{"compound": "HfTiO4 (hafnium titanate)", "space_group": "C2/m, no. 12", "system": "(100) surface, 15.2 Å film", "method": "DFT-PBEsol", "average nearest-neighbor distance [Å]": 1.941, "film thickness t from the outermost nuclear positions [Å]": 13.52, "minimum interatomic distance [Å]": 1.876}
{"compound": "VTa4C5(010)", "space_group": "Immm, no. 71", "system": "4.4 Å film", "method": "DFT-PBEsol", "average nearest-neighbor distance [Å]": 2.111, "film thickness t from the outermost nuclear positions [Å]": 2.508, "minimum interatomic distance [Å]": 2.066}
{"compound": "FeSe (iron monoselenide)", "space_group": "P63/mmc, no. 194", "system": "(10-10) surface, 9.7 Å film", "method": "DFT-PBEsol", "average nearest-neighbor distance [Å]": 2.444, "film thickness t from the outermost nuclear positions [Å]": 8.619, "minimum interatomic distance [Å]": 2.403}
{"compound": "NiFe", "space_group": "R-3m", "system": "(11-20) surface, 4.9 Å film", "method": "DFT-PBEsol", "average nearest-neighbor distance [Å]": 2.394, "film thickness t from the outermost nuclear positions [Å]": 3.626, "minimum interatomic distance [Å]": 2.369}
{"compound": "B27-titanium monoboride(001)", "system": "9.0 Å film", "method": "DFT (LDA)", "average nearest-neighbor distance [Å]": 1.997, "film thickness t from the outermost nuclear positions [Å]": 7.889, "minimum interatomic distance [Å]": 1.724}
{"compound": "YAlO3 (yttrium monoaluminate)", "space_group": "R-3c, no. 167", "system": "(11-20) surface, 5.3 Å film", "method": "DFT-PBEsol", "average nearest-neighbor distance [Å]": 1.910, "film thickness t from the outermost nuclear positions [Å]": 4.454, "minimum interatomic distance [Å]": 1.804}
{"compound": "LiSiNO", "space_group": "Pca21", "system": "(100) surface, 5.2 Å film", "method": "DFT-PBE", "average nearest-neighbor distance [Å]": 1.690, "film thickness t from the outermost nuclear positions [Å]": 3.978, "minimum interatomic distance [Å]": 1.577}
{"compound": "B2 PdMg(110)", "system": "4.5 Å film", "method": "DFT-PBE", "average nearest-neighbor distance [Å]": 2.708, "film thickness t from the outermost nuclear positions [Å]": 2.543, "minimum interatomic distance [Å]": 2.708}
{"compound": "HfTiSe4", "space_group": "C2/m", "system": "sheet, 2 layers", "method": "r2SCAN+D3(BJ)", "average nearest-neighbor distance [Å]": 2.583, "z_max − z_min of the atomic positions [Å]": 9.264, "mean interlayer spacing ⟨d⟩ [Å]": 6.138}
{"compound": "TaVF", "space_group": "Cm", "system": "(010) surface, 7.6 Å film", "method": "DFT (LDA)", "average nearest-neighbor distance [Å]": 2.087, "film thickness t from the outermost nuclear positions [Å]": 7.503, "minimum interatomic distance [Å]": 2.037}
{"compound": "Ni3Sn-type CdMg3(10-11)", "system": "11.0 Å film", "method": "DFT-PBEsol", "average nearest-neighbor distance [Å]": 3.026, "film thickness t from the outermost nuclear positions [Å]": 10.61, "minimum interatomic distance [Å]": 2.961}
{"compound": "wurtzite magnesium telluride(11-20)", "system": "6.9 Å film", "method": "DFT-PBE", "average nearest-neighbor distance [Å]": 2.759, "film thickness t from the outermost nuclear positions [Å]": 4.931, "minimum interatomic distance [Å]": 2.736}
{"compound": "AuNa2(100)", "space_group": "I4/mcm, no. 140", "system": "11.1 Å film", "method": "DFT-PBE", "average nearest-neighbor distance [Å]": 2.947, "film thickness t from the outermost nuclear positions [Å]": 10.11, "minimum interatomic distance [Å]": 2.842}
{"compound": "rock-salt muriate of potash(110)", "space_group": "Fm-3m, no. 225", "system": "20.3 Å film", "method": "DFT-PBE", "average nearest-neighbor distance [Å]": 3.136, "film thickness t from the outermost nuclear positions [Å]": 17.98, "minimum interatomic distance [Å]": 3.074}
{"compound": "Ni3Co2Fe5(110)", "space_group": "P2/m, no. 10", "system": "4.3 Å film", "method": "DFT-PBEsol", "average nearest-neighbor distance [Å]": 2.385, "film thickness t from the outermost nuclear positions [Å]": 2.997, "minimum interatomic distance [Å]": 2.352}
{"compound": "rock-salt scandium monosulphide(110)", "space_group": "Fm-3m, no. 225", "system": "9.1 Å film", "method": "DFT (r2SCAN)", "average nearest-neighbor distance [Å]": 2.532, "film thickness t from the outermost nuclear positions [Å]": 7.540, "minimum interatomic distance [Å]": 2.451}
{"compound": "1T-PtSSe", "system": "2D slab, 4 layers", "method": "PBE+D3(BJ)", "average nearest-neighbor distance [Å]": 2.448, "z_max − z_min of the atomic positions [Å]": 16.85, "mean interlayer spacing ⟨d⟩ [Å]": 4.775}
{"compound": "NbAlN2(11-20)", "space_group": "R-3m, no. 166", "system": "8.6 Å film", "method": "DFT (LDA)", "average nearest-neighbor distance [Å]": 1.989, "film thickness t from the outermost nuclear positions [Å]": 7.175, "minimum interatomic distance [Å]": 1.895}
{"compound": "skippenite (Bi2Se2Te)", "space_group": "R-3m, no. 166", "system": "2D slab, 1 layer", "method": "PBE+D3(BJ)", "average nearest-neighbor distance [Å]": 2.943, "z_max − z_min of the atomic positions [Å]": 7.321, "cell length a [Å]": 4.204}
{"compound": "MgGeN2 (magnesium germanium nitride)", "space_group": "P3m1, no. 156", "system": "(11-20) surface, 4.8 Å film", "method": "DFT-PBEsol", "average nearest-neighbor distance [Å]": 1.860, "film thickness t from the outermost nuclear positions [Å]": 3.534, "minimum interatomic distance [Å]": 1.752}
{"compound": "Mo2Te3S", "space_group": "Cm", "system": "sheet, 2 layers", "method": "rev-vdW-DF2", "average nearest-neighbor distance [Å]": 2.570, "z_max − z_min of the atomic positions [Å]": 10.71, "mean interlayer spacing ⟨d⟩ [Å]": 6.949}
{"compound": "NbTa2C3(001)", "space_group": "Immm, no. 71", "system": "18.9 Å film", "method": "DFT-PBEsol", "average nearest-neighbor distance [Å]": 2.186, "film thickness t from the outermost nuclear positions [Å]": 17.34, "minimum interatomic distance [Å]": 2.080}
{"compound": "Ru2NbTa(110)", "space_group": "P4/mmm, no. 123", "system": "8.5 Å film", "method": "DFT-PBEsol", "average nearest-neighbor distance [Å]": 2.628, "film thickness t from the outermost nuclear positions [Å]": 6.664, "minimum interatomic distance [Å]": 2.552}
{"compound": "Fe3Ge(0001)", "space_group": "P63/mmc, no. 194", "system": "4.0 Å film", "method": "DFT (LDA)", "average nearest-neighbor distance [Å]": 2.386, "film thickness t from the outermost nuclear positions [Å]": 2.523, "minimum interatomic distance [Å]": 2.349}
{"compound": "AlGa2In2As5(11-20)", "space_group": "R3m, no. 160", "system": "8.4 Å film", "method": "DFT-PBE", "average nearest-neighbor distance [Å]": 2.524, "film thickness t from the outermost nuclear positions [Å]": 7.269, "minimum interatomic distance [Å]": 2.453}
{"compound": "GaInNAs(11-20)", "space_group": "P3m1, no. 156", "system": "5.4 Å film", "method": "DFT-PBEsol", "average nearest-neighbor distance [Å]": 2.145, "film thickness t from the outermost nuclear positions [Å]": 4.710, "minimum interatomic distance [Å]": 1.889}
{"compound": "CdMgTe2(11-20)", "space_group": "R3m, no. 160", "system": "4.6 Å film", "method": "DFT-PBE", "average nearest-neighbor distance [Å]": 2.760, "film thickness t from the outermost nuclear positions [Å]": 2.860, "minimum interatomic distance [Å]": 2.739}
{"compound": "HfZr", "space_group": "P-6m2", "system": "(11-20) surface, 4.8 Å film", "method": "DFT-PBE", "average nearest-neighbor distance [Å]": 2.974, "film thickness t from the outermost nuclear positions [Å]": 3.036, "minimum interatomic distance [Å]": 2.939}
{"compound": "beta-LiPb", "space_group": "Pm-3m", "system": "(110) surface, 12.4 Å film", "method": "DFT-PBEsol", "average nearest-neighbor distance [Å]": 3.021, "film thickness t from the outermost nuclear positions [Å]": 10.06, "minimum interatomic distance [Å]": 3.001}
{"compound": "2H-CuGaO2", "space_group": "P63/mmc", "system": "(10-10) surface, 12.7 Å film", "method": "DFT (LDA)", "average nearest-neighbor distance [Å]": 1.846, "film thickness t from the outermost nuclear positions [Å]": 11.82, "minimum interatomic distance [Å]": 1.806}
{"compound": "SnCuNi2(100)", "space_group": "Ama2, no. 40", "system": "4.2 Å film", "method": "DFT-PBEsol", "average nearest-neighbor distance [Å]": 2.485, "film thickness t from the outermost nuclear positions [Å]": 2.608, "minimum interatomic distance [Å]": 2.394}
{"compound": "zinc-blende BP", "space_group": "F-43m", "system": "(110) surface, 11.2 Å film", "method": "DFT-PBEsol", "average nearest-neighbor distance [Å]": 1.929, "film thickness t from the outermost nuclear positions [Å]": 9.870, "minimum interatomic distance [Å]": 1.890}